Computed values

| compound | symmetry | functional | K0 [GPa] |
|---|---|---|---|
| Re4As5S4 | F-43m | r2SCAN+rVV10 | 108 |
| Y4AsS3 | I4/mmm | DFT (r2SCAN) | 94 |
| Zr2TiN | P63/mmc, hexagonal | DFT (r2SCAN) | 133 |
| BaRu2Sb2 | I4/mmm, tetragonal | r2SCAN+rVV10 | 67 |